crystal  symmetry  system  functional  result
RuCo3Ge2Si2  Cm  -3% biaxial strain in the (001) plane  r²SCAN  calculated electronic band gap 0.00 eV
HfZr2NbO8  P2/m  -  rSCAN  calculated electronic band gap 0.00 eV
rhombohedral C5Hf4Nb  R-3m, No. 166  -  WC  calculated electronic band gap 0.00 eV
rhombohedral Li2NbO6Ta  R3, No. 146  biaxially strained by +1% in the (0001) plane  PBE  hole effective mass (harmonic mean over directions) 1.991 mₑ; energy relative to the unstrained structure 1.190 meV per atom; mean in-plane stress σ_∥ (positive = tensile) 2.086 GPa